Computed values

initially bare NbN(100) after substitution of 2.6 N per nm², each by 3 F, 0.78 nm² cell by r²SCAN+rVV10 -> number of back bonds broken in the simulation cell 0
clean rutile GeO2(110) surface after O → 2 F exchange at 8.4 O sites per nm², 1.07 nm² cell by r²SCAN+rVV10 (remark: sensitive to the slab's thickness) -> number of back bonds broken in the simulation cell 0
Ge(100)-(2×1):H (one H per dimer atom) with 18.8 O per nm² adsorbed, 1.28 nm² cell by r²SCAN+rVV10 (remark: a rebuilt layer, which a real surface needn't reach) -> number of back bonds broken in the simulation cell 18
initially clean monoclinic WO3(001) with 3.7 HCl per nm² adsorbed, 1.08 nm² cell by r²SCAN+rVV10 -> number of back bonds broken in the simulation cell 0
Si(111) bearing one H per top Si atom, following adsorption of 2.6 HCl per nm², 1.15 nm² cell by r²SCAN+rVV10 (remark: a rebuilt layer, which a real surface needn't reach) -> number of back bonds broken in the simulation cell 3
Cl/ZrN(100) with 14.3 Cl atoms nm⁻² adsorbed on the originally clean surface, 0.84 nm² cell by r²SCAN+rVV10 (remark: a rebuilt layer, which a real surface needn't reach; its electronic state is in doubt; the slab may be too thin; this coverage is unstable against its neighbours, or a lower structure was missed) -> number of back bonds broken in the simulation cell 10